the reaction Ir(C2H4)2(Cp)* → Ir(C2H4)(Cp)* + C2H4* on Ir(111) precovered with 1.9 (Cp) per nm² (1.61 nm² cell) was studied in rev-vdW-DF2 (remark: the layer has a lower arrangement that the search missed; the barrier may be too high, as the path starts above the reactants' lowest state), where its breaking Ir-C bond distance at the TS equals 2.34 Å, its ν‡ (magnitude of the imaginary frequency, fixed slab) equals 80 1/cm, its net QTAIM charge on the adsorbate in the transition state equals 0.35 e and its ZPE difference between transition state and initial state equals -0.10 eV.